[LDA] MgSnSSe (R3m): G_Hill = 34.16 GPa, isotropic Young's modulus in the Voigt–Reuss–Hill (VRH) scheme = 87.61 GPa, elastic stiffness c11 = 107.3 GPa, elastic stiffness c12 = 41.14 GPa, elastic stiffness c13 = 50.66 GPa
[PET-OMAD-S (machine-learned potential)] Be2ZnCd3SSe5 (P3m1): G_Hill = 22.65 GPa, isotropic Young's modulus in the Voigt–Reuss–Hill (VRH) scheme = 60.32 GPa, elastic stiffness c11 = 83.09 GPa, elastic stiffness c12 = 43.70 GPa, elastic stiffness c13 = 39.58 GPa, elastic stiffness c33 = 135.2 GPa
[PET-OMat-S (machine-learned potential)] rhombohedral ordered HfGe0.5Sn0.5 (R3m): G_Hill = 18.82 GPa, isotropic Young's modulus in the Voigt–Reuss–Hill (VRH) scheme = 52.54 GPa, elastic stiffness c11 = 90.09 GPa, elastic stiffness c12 = 72.85 GPa, elastic stiffness c13 = 78.19 GPa, elastic stiffness c33 = 146.4 GPa
[MACE-MPA-0 (machine-learned potential)] VFe2Al (Fm-3m): G_Hill = 129.6 GPa, isotropic Young's modulus in the Voigt–Reuss–Hill (VRH) scheme = 325.1 GPa, elastic stiffness c11 = 365.0 GPa, elastic stiffness c12 = 148.9 GPa, elastic stiffness c44 = 146.3 GPa, Hill-averaged Poisson ratio = 0.255
[PBEsol] orthorhombic InAlO3 (Imma) (remark: doubtful): G_Hill = 106.2 GPa, isotropic Young's modulus in the Voigt–Reuss–Hill (VRH) scheme = 270.0 GPa
[PBE] cubic SrTiO3 (Pm-3m), fixed SrZrO3 cell: G_Hill = 62.70 GPa, isotropic Young's modulus in the Voigt–Reuss–Hill (VRH) scheme = 145.5 GPa, elastic stiffness c11 = 127.0 GPa, elastic stiffness c12 = 43.45 GPa, elastic stiffness c44 = 82.30 GPa; vs measured: SrTiO3 (perovskite, Pm-3m): shear modulus 117 GPa (isotropic aggregate)
[PBEsol] Cs2TeI6 (Fm-3m): G_Hill = 6.00 GPa, isotropic Young's modulus in the Voigt–Reuss–Hill (VRH) scheme = 15.37 GPa, elastic stiffness c11 = 17.27 GPa, elastic stiffness c12 = 8.88 GPa, elastic stiffness c44 = 7.63 GPa
[MACE-MPA-0 (machine-learned potential)] cubic Ni3Si (Pm-3m): G_Hill = 96.77 GPa, isotropic Young's modulus in the Voigt–Reuss–Hill (VRH) scheme = 251.7 GPa, elastic stiffness c11 = 292.1 GPa, elastic stiffness c12 = 169.1 GPa, elastic stiffness c44 = 131.2 GPa; vs measured: Young's modulus 139.3 GPa
[r2SCAN+D3(BJ)] arsenolite (As2O3): G_Hill = 11.57 GPa, isotropic Young's modulus in the Voigt–Reuss–Hill (VRH) scheme = 27.37 GPa, elastic stiffness c11 = 26.11 GPa, elastic stiffness c12 = 8.51 GPa, elastic stiffness c44 = 13.91 GPa; vs measured: As2O3 (amorphous): shear modulus 4.5 GPa, Young's modulus 11.9 GPa
[rigid-ion Morse (force field)] orthorhombic TiSiO4 (Pmma): G_Hill = 33.11 GPa, isotropic Young's modulus in the Voigt–Reuss–Hill (VRH) scheme = 90.19 GPa, Hill-averaged Poisson ratio = 0.362, longitudinal acoustic velocity (polycrystalline average) = 8.884 km/s, aggregate shear-wave velocity VS = 4.133 km/s, Debye temperature from elastic constants = 510.7 K
[PBEsol] CuAu-I ordered In0.5Ga0.5As: G_Hill = 32.63 GPa, isotropic Young's modulus in the Voigt–Reuss–Hill (VRH) scheme = 83.14 GPa, elastic stiffness c11 = 109.8 GPa, elastic stiffness c12 = 26.31 GPa, elastic stiffness c13 = 46.76 GPa, elastic stiffness c33 = 92.88 GPa
[SCAN] antiperovskite Rb3AuO (Pm-3m): G_Hill = 10.57 GPa, isotropic Young's modulus in the Voigt–Reuss–Hill (VRH) scheme = 26.76 GPa, elastic stiffness c11 = 43.01 GPa, elastic stiffness c12 = 7.01 GPa, elastic stiffness c44 = 7.29 GPa
[MACE-MPA-0 (machine-learned potential)] KLaHf2O6 (Pmm2): G_Hill = 78.36 GPa, isotropic Young's modulus in the Voigt–Reuss–Hill (VRH) scheme = 199.1 GPa, Hill-averaged Poisson ratio = 0.270, longitudinal acoustic velocity (polycrystalline average) = 5.793 km/s, aggregate shear-wave velocity VS = 3.250 km/s, Debye temperature from elastic constants = 445.5 K
[PET-MAD-S 1.6 (machine-learned potential)] zinc-blende Si0.5Ge0.5: G_Hill = 47.42 GPa, isotropic Young's modulus in the Voigt–Reuss–Hill (VRH) scheme = 118.3 GPa, elastic stiffness c11 = 123.8 GPa, elastic stiffness c12 = 55.05 GPa, elastic stiffness c44 = 58.82 GPa
[PET-OMat-S+D3(BJ) (machine-learned potential)] trigonal ordered In0.75Ga0.25Se0.5S0.5 (P3m1): G_Hill = 14.34 GPa, isotropic Young's modulus in the Voigt–Reuss–Hill (VRH) scheme = 36.87 GPa, elastic stiffness c11 = 68.08 GPa, elastic stiffness c12 = 24.02 GPa, elastic stiffness c13 = 12.39 GPa, elastic stiffness c33 = 38.34 GPa
[PET-OMat-S (machine-learned potential)] tetragonal BaGa2ZrO6 (P4/mmm): G_Hill = 88.52 GPa, isotropic Young's modulus in the Voigt–Reuss–Hill (VRH) scheme = 225.2 GPa, elastic stiffness c11 = 270.2 GPa, elastic stiffness c12 = 138.9 GPa, elastic stiffness c13 = 97.75 GPa, elastic stiffness c33 = 274.7 GPa